Calculated properties

adsorbed Al(CH3)3 on Ru(10-15) by rev-vdW-DF2 (remark: some starts fell apart, so it may be short-lived) -> change in zero-point energy upon adsorption 0.01 eV, total net Bader charge summed over the adsorbate atoms 0.45 e, Δφ on adsorption at 1.35 nm² per adsorbate -0.38 eV, highest adsorbate normal-mode frequency (harmonic approximation) 3005 1/cm
hydroxylated monoclinic ZrO2(-111), with 4.5 bridging OH per nm², reaction O-[C6H11]* + Ru(EtCp)2 → O-Ru(EtCp)* + [C6H11]EtCp* (Ru(EtCp)2 = bis(ethylcyclopentadienyl)ruthenium) at a full inhibitor layer of 3-hexyne (bound by hexyne + H* → C6H11*; 3.0 per nm²), 1.33 nm² cell, gas at 10 Pa by transition-state theory on rev-vdW-DF2//r2SCAN+rVV10 (remark: not checked against measurements; from a constrained structure, not a true saddle; the final products' energy is unknown; with estimated vibrations) -> log₁₀ of the net reaction rate per surface site (s⁻¹) at 150 °C, side reactions ignored -90.7, log₁₀ of the net reaction rate per surface site (s⁻¹) at 250 °C, side reactions ignored -73.7, log₁₀ of the net reaction rate per surface site (s⁻¹) at 350 °C, side reactions ignored -62.2
CsCl-type nickel monoaluminide, vanadium atom occupying a Ni lattice site by DFT-r2SCAN (remark: not checked against measurements) -> diagonal component of the isotropic elastic dipole tensor, P11 = P22 = P33 (positive for lattice expansion) 7.3 eV
In3AlAs4 (P-43m, cubic), F_As center, ordered alloy by DD-RSH-CAM -> most positive stable charge state 2 e, lowest charge state that is stable 0.00 e